Q: What does optB86b-vdW give for Co4CuSn5 (P4/mmm)?
A: The net spin moment is 0.22 Bohr magnetons per atom.

Task: estimate the BEEF-vdW result for Rh2TaV5 (P-4m2) ((001)-plane biaxial strain: +1%) (remark: doubtful: the average over energy may be far from the value at the Fermi level itself, and can even change the other way).
Answer: density of states N(E) averaged over approximately E_F ± 0.2 eV 0.880 states/eV per atom

Task: estimate the GGA-PBEsol result for Ba2NbO6Sc (Amm2) ((010)-plane biaxial strain: -1.5%).
Answer: lattice constant a 8.084 angstrom, b lattice parameter 5.865 angstrom, unit-cell edge length c 5.741 angstrom, crystallographic density D_x 6.205 g/cm3, average distance from each atom to its closest neighbor 2.124 angstrom and shortest center-to-vertex distance in the Ba coordination polyhedron 2.753 angstrom

Task: estimate the r2SCAN+D3(BJ) result for BiS3Sb3Te3 (Pm).
Answer: lattice constant a 7.194 angstrom, b lattice parameter 4.131 angstrom, unit-cell edge length c 10.34 angstrom, crystallographic density D_x 5.861 g/cm3, average distance from each atom to its closest neighbor 2.724 angstrom and interaxial angle β in the conventional cell 103.8 deg

Q: What does r2SCAN meta-GGA give for Si3Ti2Zr3 (Cmcm) ((100)-plane biaxial strain: +0.5%)?
A: The density of states N(E) averaged over approximately E_F ± 0.4 eV is 0.804 states/eV per atom.

Task: estimate the revTPSS result for C2GeNb (P3m1) ((0001)-plane biaxial strain: +2%).
Answer: density of states N(E) averaged over approximately E_F ± 0.4 eV 0.317 states/eV per atom

Task: estimate the DFT-LDA result for CuNi2Ti5 (P42/mmc) (remark: doubtful: it includes the strain energy of another functional's geometry).
Answer: energy relative to the ordered I4/mmm structure -3.939 meV atom⁻¹

Q: What does HSE06 hybrid DFT give for Co2Ru4Ni6Cu3 (C2/m) (remark: doubtful: the run may have ended in a false, metastable or unconverged electronic or spin state)?
A: The density of states N(E) averaged over approximately E_F ± 0.4 eV is 0.406 states/eV per atom, the electron spin polarization in an energy window around E_F is -0.85 % and the largest single-site spin moment (m_max) is 2.201 Bohr magnetons.

Task: estimate the BLYP result for NiAl4 (I4/m).
Answer: density of states N(E) averaged over approximately E_F ± 0.2 eV 0.410 states/eV per atom

Q: What does rev-vdW-DF2 give for MoNb2Se8W (Pm) ((001)-plane biaxial strain: +1%)?
A: The density of states N(E) averaged over approximately E_F ± 0.4 eV is 0.424 states/eV per atom, the energy difference ΔE with respect to the unstrained lattice is 2.266 meV atom⁻¹ and the mean in-plane stress σ_∥ (positive = tensile) is 1.909 GPa.

Task: estimate the LDA (VWN) result for PbS2Sn (Amm2).
Answer: calculated minimum direct band gap 0.733 eV

Task: estimate the MACE-MPA-0 (machine-learned potential) result for Au14MnSn (P4/mmm) (remark: without LO-TO splitting).
Answer: highest Γ-point phonon frequency 140 1/cm

Q: What does PET-OMat-S (machine-learned potential) give for Zr6NO (R-3)?
A: The c44 is 67.15 GPa, the Voigt-Reuss-Hill Poisson ratio ν_VRH is 0.298, the longitudinal wave velocity of the polycrystalline aggregate is 5.588 km s⁻¹, the transverse sound velocity v_t of the polycrystalline aggregate is 2.996 km s⁻¹ and the elastic-constant Debye temperature T_D is 379.1 K.

Q: What does SevenNet-0 (machine-learned potential) give for Al2FePd6 (Fmmm) (remark: doubtful: it relaxed to a cell whose proportions differ from the given one's by over 8%)?
A: The E_f is -0.59 eV/atom.

Task: estimate the HISS result for CdPb4Se3Te2 (Cm).
Answer: electron effective mass 0.17 m0

Q: What does MS-B86bl give for AlCo2Ta2 (P4/mbm) ((001)-plane biaxial strain: +3%)?
A: The volume per atom is 14.6 Å3/atom.